Computed values

Crystal; Space group; Case; Functional; Remark; Electron affinity [eV]
InGaS2; P63mc; sheet, 3 layers; DFT (LDA); doubtful; 5.4
alpha-aluminium fluoride; R-3c; (10-10) surface plane, 4.3 Å slab; DFT-PBEsol; -; 3.5
gallium(III) nitride (GaN); -; (110)-cut slab, t ≈ 8 Å, outermost Ga atoms replaced with Al; HSE06@PBE; -; 3.6
Y2CH2; P-3m1; (11-20) surface plane, 3.6 Å slab; DFT-r2SCAN; -; 1.5
germanium monohydride (GeH); -; neutral germanium monovacancy in a sheet, 36 atoms per supercell; rev-vdW-DF2; -; 4.3
Pb2TeS; R-3m; (11-20) surface, 4.4 Å film; DFT-PBE; -; 3.3
HZO (HfZrO4); P21/c; (001) surface plane, 5.4 Å slab; HSE03; -; 2.8
Mg5CdO6; C2/m; (100) surface, 13.9 Å film; DFT (LDA); -; 3.8